{"formula": "tetragonal Co2HfSi2", "sg": "I4/mmm", "case": "rhodium atom occupying a silicon lattice site (RhSi), on 1 of 10 sublattice sites", "xc": "SCAN", "remark": "doubtful: it includes the strain energy of another functional's geometry", "substitution energy [eV]": 1.93}
{"formula": "Ag3CuAl3", "sg": "I4mm", "case": "(110) surface, 4.2 Å film", "xc": "DFT (PBEsol)", "work function [eV]": 4.37}
{"formula": "monoclinic Ag2GeS3", "sg": "Cc", "case": "mercury atom occupying a silver lattice site (HgAg) (site 1 of 2), on 1 of 12 sublattice sites", "xc": "DFT (PBEsol)", "computed gap between filled and empty levels [eV]": 0.000}
{"formula": "monoclinic CsCaMnCl6", "sg": "C2", "case": "(100)-oriented surface, slab thickness = 3.5 Å", "xc": "HSE12", "electron affinity [eV]": 5.41}